Within HSE06+D3(BJ), a free-standing 2D crystal of monoclinic TaWReS6 (tantalum tungsten rhenium sulfide) (Cm) (3L) (remark: doubtful) is found to have an E_vac − E_CBM of 4.31 eV.
Within PBEsol, Sn substituting for Ru in Ru2Cl5I (Amm2) (1 in 8) (remark: doubtful: it includes the strain energy of another functional's geometry) is found to have a substitution energy of -0.28 eV.